Computed values

compound  symmetry  system  functional  volume [Å³/atom]
Al$_{3}$PAs$_{2}$  P6$_{3}$mc, #186  -  PBEsol  22
B$_{2}$NP  P$\bar{6}$m2, #187  at 1 GPa  r2SCAN+D3(BJ)  13